Compound, Theory, Remark, Cahill-Watson-Pohl minimum thermal conductivity at room temperature [W/(m K)], High-temperature k_min from the Cahill model [W/(m K)], vL [km s⁻¹], Transverse elastic wave velocity [km s⁻¹]
amorphous (Ge0.5Si0.5)O2, r²SCAN+rVV10, a learned potential made the glass, 0.84, 0.91, 4.63, 2.81